Task: estimate the r2SCAN+U result for Pb₂VF₈ in C2/m, monoclinic.
Answer: nearest neighbours (V–F) 1.77 Å and nearest neighbours (Pb–F) 2.35 Å

Q: What does r2SCAN+U+rVV10 give for In2TiF6 in C2/m?
A: The nearest neighbours (Ti–F) is 1.87 Å and the nearest neighbours (In–F) is 2.48 Å.

Task: estimate the DFT-r2SCAN result for Hf₃Zr₃GaBi₂ in P6̄2m, hexagonal.
Answer: nearest neighbours (Hf–Ga) 2.69 Å, nearest neighbours (Hf–Bi) 2.99 Å and nearest neighbours (Zr–Ga) 3.01 Å

Q: What does DFT-r2SCAN give for Hf₆RhSn₂ in P6̄2m, hexagonal?
A: The nearest neighbours (Hf–Rh) is 2.64 Å and the nearest neighbours (Hf–Sn) is 2.99 Å.